Simulation summary

Task: estimate the r2SCAN result for Bi_S (next to 1 S) in Pd2BaS4 in #11 (1 out of 16).
Answer: net spin moment of the cell 1 μB and largest spin moment on one atom 0.256 μB

Task: estimate the GAM result for Bi_Sn in SnAlCuSe4 in #82 (1 out of 5).
Answer: net spin moment of the cell 0.928 μB and largest spin moment on one atom 0.090 μB

Task: estimate the r2SCAN result for Pb2Co25 in #139 (intermediate pair) (remark: doubtful).
Answer: net spin moment of the cell 44.74 μB and interaction energy of the pair (negative for attraction) -0.513 eV

Q: What does PBEsol+SOC give for Mo_Ta in TaTl3S4 in #217 (1 out of 4)?
A: The net spin moment of the cell is 0.962 μB, the largest spin moment on one atom is 0.570 μB and the largest orbital moment on one atom, in size is 0.019 μB.

Task: estimate the SCAN+rVV10 result for Bi_Te (site 2 of 4) in Mo2TiSe2Te4 in #156 (1 out of 16) (remark: doubtful: the cell isn't fully relaxed).
Answer: net spin moment of the cell 1.034 μB and largest spin moment on one atom 0.147 μB

Q: What does DD-r²SCANH give for Cd_Si (site 2 of 2) in SiO2 in #72 (16.7% Cd substitution)?
A: The net spin moment of the cell is 2 μB and the largest spin moment on one atom is 0.743 μB.

Q: What does BLYP give for C_O (next to 3 Al) in calcium titanate-type Al2MgO4 (6.25% C substitution)?
A: The net spin moment of the cell is 2 μB and the largest spin moment on one atom is 1.101 μB.

Task: estimate the LDA result for neutral v_P (site 3 of 6) in Al7P6As in #160 (periodic cell with 56 atoms) (remark: doubtful: the moment doesn't fit the electron count, so bands are partly filled on this k-mesh).
Answer: net spin moment of the cell 0.556 μB and largest spin moment on one atom 0.121 μB

Q: What does HSE06 give for vanadium incorporated on the W sublattice in WO3 in #60 (1 out of 8) (remark: doubtful)?
A: The net spin moment of the cell is 0.000 μB and the largest spin moment on one atom is 0.004 μB.

Q: What does r2SCAN give for W_V (site 2 of 3) in V3Ba2O9 in #4 (1 out of 6)?
A: The net spin moment of the cell is 3 μB and the largest spin moment on one atom is 1.226 μB.

Task: estimate the PBEsol result for a neutral O vacancy (site 2 of 2) in Y2MnSnO6 in R3 (40-atom cell).
Answer: net spin moment of the cell 20 μB and largest spin moment on one atom 4.156 μB

Q: What does MS2 give for a neutral Li vacancy (12-fold site) in Li10N3Br in P-6m2 (28-atom cell)?
A: The net spin moment of the cell is 1 μB and the largest spin moment on one atom is 0.351 μB.

Task: estimate the PBEsol result for neutral v_Al (site 2 of 2) in Al2BeTe4 in #82 (periodic cell with 35 atoms).
Answer: net spin moment of the cell 1 μB and largest spin moment on one atom 0.101 μB

Task: estimate the HSE06 result for a neutral H interstitial in CuCr2O4 in Fd-3m (28-atom cell) (remark: doubtful).
Answer: net spin moment of the cell 21 μB and largest spin moment on one atom 2.871 μB

Q: What does r2SCAN give for Lu_Sc in Ni9Sc2Ba in #166 (12.5% Lu substitution) (remark: doubtful)?
A: The net spin moment of the cell is 8.275 μB.

Q: What does optB88-vdW give for neutral v_Bi in BiSrLi in #62 (periodic cell with 24 atoms) (remark: doubtful: the moment doesn't fit the electron count, so bands are partly filled on this k-mesh)?
A: The net spin moment of the cell is 0.839 μB and the largest spin moment on one atom is 0.025 μB.

Q: What does PBEsol give for neutral v_Si (site 9 of 13) in GeSi13 in #160 (periodic cell with 42 atoms) (remark: doubtful: a label or description may not fit the structure that was computed)?
A: The net spin moment of the cell is 0.222 μB and the largest spin moment on one atom is 0.023 μB.

Q: What does r²SCAN+D3(BJ) give for a neutral Sn vacancy (site 2 of 2) in MgSnO2 in Fmm2 (36-atom cell)?
A: The net spin moment of the cell is 2 μB and the largest spin moment on one atom is 0.305 μB.

Task: estimate the HSE06 result for neutral Bi_Co in BiCo2O6 in #162 (periodic cell with 27 atoms).
Answer: net spin moment of the cell 1.006 μB and largest spin moment on one atom 0.301 μB

Q: What does r²SCAN+rVV10 give for Li_In in wolframite-type NbInO4 (1 out of 8)?
A: The net spin moment of the cell is 2 μB and the largest spin moment on one atom is 0.641 μB.

Q: What does r²SCAN+rVV10 give for a neutral Al-on-P antisite (site 3 of 7) in In4Ga2AlP7 in Cm (42-atom cell) (remark: doubtful: the moment doesn't fit the electron count, so bands are partly filled on this k-mesh)?
A: The net spin moment of the cell is 1 μB and the largest spin moment on one atom is 0.135 μB.

Q: What does rVV10 give for Te_I in CaI2 in #166 (1 out of 24)?
A: The net spin moment of the cell is 1 μB.

Task: estimate the r2SCAN result for neutral F_i in CdSr2O3 in #71 (periodic cell with 30 atoms).
Answer: net spin moment of the cell 1 μB and largest spin moment on one atom 0.393 μB

Task: estimate the MGGAC result for N_O (site 1 of 2) in WNaKO2F4 in #129 (25% N substitution).
Answer: net spin moment of the cell 0.999 μB and largest spin moment on one atom 0.524 μB

Task: estimate the SCAN result for neutral v_Li (11-fold site) in hexagonal Li3Sb in #194 (24-atom supercell at +2.4% (0001) epitaxial strain) (remark: doubtful).
Answer: net spin moment of the cell 0.250 μB and largest spin moment on one atom 0.019 μB

Task: estimate the PBEsol result for H_O (3-fold site) in BaSi4O9 in #188 (1 out of 18) (remark: doubtful: the moment doesn't fit the electron count, so bands are partly filled on this k-mesh).
Answer: net spin moment of the cell 0.569 μB and largest spin moment on one atom 0.035 μB

Q: What does LDA give for W_Ge (6-fold site) in γ-Ge3N4 in #227 (1 out of 24) (remark: doubtful)?
A: The net spin moment of the cell is 0.147 μB and the largest spin moment on one atom is 0.094 μB.

Q: What does PBEsol+D3(BJ) give for Mg8PSe7 in #8 (widely separated impurity pair)?
A: The net spin moment of the cell is 2 μB and the largest spin moment on one atom is 0.298 μB.

Q: What does MS0 give for Ga_Si in reidite (ZrSiO4) in #88 (1 out of 10)?
A: The net spin moment of the cell is 1 μB and the largest spin moment on one atom is 0.074 μB.

Task: estimate the PBEsol result for Sb_Zn in Zn2KBO3Br2 in #155 (1 out of 14).
Answer: net spin moment of the cell 1 μB and largest spin moment on one atom 0.204 μB

Q: What does r2SCAN give for vanadium incorporated on the Sn sublattice in SnCa2O4 in #55 (1 out of 4)?
A: The net spin moment of the cell is 1 μB and the largest spin moment on one atom is 0.848 μB.

Q: What does PBEsol give for Sc_V in VMgO3 in #63 (1 out of 8)?
A: The net spin moment of the cell is 6 μB and the largest spin moment on one atom is 0.711 μB.